Calculated properties

[DD-PBE0] interstitial H in amorphous Al-Sn-Zn oxide (Al:Sn:Zn = 1:2:4), mean over sites (remark: a learned potential made the glass; not checked against measurements; some of its traps are shallow in r2SCAN, and may ionise in a larger cell): transition level below conduction band (+1/-1) = 0.18 eV
[DD-RSH-CAM] rhombohedral barium titanate, B_O (remark: not converged with the cell's size; the carriers may be the host's own; a charge may not be stable): transition level below conduction band (-2/-3) = 0.66 eV
[HISS] O interstitial in low-density amorphous InGaZnO₄ (5.53 g/cm³), at a site where it rests at charge 0 as a peroxide ion, with O bonded to Zn at 2.06 Å, Ga at 2.28 Å, In at 2.38 Å, and O bonded to Zn at 2.01 Å, In at 2.19 Å (remark: a learned potential made the glass; not checked against measurements, and a related check on crystals missed; one site in one model): transition level below conduction band (0/-2) = 1.29 eV, transition level above valence band (0/-2) = 2.28 eV
[DFT (r2SCAN)] H interstitial in amorphous In-Ga-Mg-O (In:Ga:Mg = 1:1:1), site average (remark: a learned potential made the glass; not checked against measurements; the RPA puts such levels lower in energy): transition level below conduction band (+1/-1, counting only the hydride at -1) = -0.69 eV
[HISS] O interstitial in amorphous In-Ga-Zn-O (In:Ga:Zn = 5:1:3), site whose relaxed q = 0 state is a peroxy group, bonds in Å: first O to Zn 1.97 and In 2.35, second O to In 2.11 and 2.16 (remark: a learned potential made the glass; not checked against measurements, and a related check on crystals missed; one site in one model): transition level below conduction band (0/-2) = 1.06 eV
[HSE06 (relaxed in HSE06)] O interstitial in amorphous In-Ga-Zn-O (In:Ga:Zn = 1:2:1), at a site where it rests at charge 0 as a peroxide ion, with O bonded to Ga at 1.93 Å, Zn at 1.99 Å, and O bonded to Ga at 1.84 Å (remark: a learned potential made the glass; not checked against measurements, and a related check on crystals missed; the RPA puts such levels lower in energy; one site in one model): transition level below conduction band (0/-2) = 1.19 eV
[DD-RSH-CAM] orthorhombic antimony selenide, Si_Sb, Wyckoff position 4c, coordinated by 5 Se at an average distance of 2.84 Å (remark: a lower state may be missing; this method missed its lab check): transition level below conduction band (+1/-1) = 0.38 eV
[hybrid DFT (HSE06)] 2H-MoS2 (P63/mmc), interstitial Si (remark: a lower state may be missing; this method missed its lab check): transition level below conduction band (+2/+1) = 0.54 eV, transition level below conduction band (+1/-2) = 0.32 eV
[HSE06 (relaxed in HSE06)] O interstitial in amorphous In-Ga-Zn-O (In:Ga:Zn = 2:1:3), at a site where it rests at charge 0 as a peroxide ion, with O bonded to Zn at 1.95 Å, Zn at 2.13 Å, In at 2.24 Å, and O bonded to Zn at 2.02 Å, Ga at 2.16 Å, Zn at 2.47 Å (remark: a learned potential made the glass; not checked against measurements, and a related check on crystals missed; one site in one model; a lower form of another sort isn't counted): transition level below conduction band (0/-1) = 0.15 eV, transition level below conduction band (-1/-2) = 1.54 eV, transition level above valence band (-1/-2) = 0.70 eV
[DD-PBE0] H interstitial in amorphous Ga₂O₃, site average (remark: a learned potential made the glass; not checked against measurements): transition level below conduction band (+1/-1, counting only the hydride at -1) = 0.37 eV
[hybrid DFT (HSE06)] V_OH defect (one H inside an O vacancy) in a-In-Sn-Zn-O with In:Sn:Zn = 4:1:1, site average (remark: a learned potential made the glass; not checked against measurements; the RPA puts such levels lower in energy; some of its traps are shallow in r2SCAN, and may ionise in a larger cell; leaves out sites that trap nothing; at some sites another trap is over 1 eV lower): transition level below conduction band (+1/-1) = -1.11 eV, transition level below conduction band (+1/-1, after any downhill hop at each charge) = -1.37 eV
[DD-PBE0] hydrogen interstitial defect in a-Sn-Zn-O, Sn/Zn = 1/1, structure 4, 155 atoms per cell (remark: a learned potential made the glass; not checked against measurements): transition level below conduction band (+1/-1, between each charge's most stable site, counting only the hydride at -1) = -0.75 eV, transition level below conduction band (+1/-1, between each charge's most stable site) = -0.14 eV
[DD-PBE0] H interstitial in amorphous In-Sn-Zn-O (In:Sn:Zn = 1:1:1), sample average (remark: a learned potential made the glass; not checked against measurements; some of its traps are shallow in r2SCAN, and may ionise in a larger cell): transition level below conduction band (+1/-1, between each charge's most stable site) = -0.43 eV
[HISS] an interstitial O2 molecule in amorphous Ga-Zn oxide (Ga:Zn = 5:1), at a site beside a void where it rests at charge 0 as a triplet O2 molecule, with O bonded to no metal, and O bonded to no metal (remark: a learned potential made the glass; not checked against measurements, and a related check on crystals missed; one site in one model): transition level below conduction band (0/-2) = 1.42 eV, transition level below conduction band (-1/-2) = 1.38 eV
[HISS] oxygen vacancy in amorphous Ga–Zn–O (Ga:Zn = 1:5), structure 6, 150 atoms per cell (remark: a learned potential made the glass; not checked against measurements): transition level below conduction band (+2/0, between each charge's most stable site) = 0.05 eV
[HISS] interstitial O in amorphous In-Ga-Zn oxide (In:Ga:Zn = 2:1:1), at a site where it rests at charge 0 as a peroxide ion, with O bonded to In at 2.12 Å, In at 2.22 Å, and O bonded to Zn at 2.01 Å, In at 2.16 Å (remark: a learned potential made the glass; not checked against measurements, and a related check on crystals missed; a single hole may be bound too weakly; one site in one model): transition level below conduction band (0/-1) = 0.41 eV, transition level below conduction band (-1/-2) = 1.17 eV, transition level above valence band (0/-1) = 2.75 eV, transition level above valence band (-1/-2) = 1.99 eV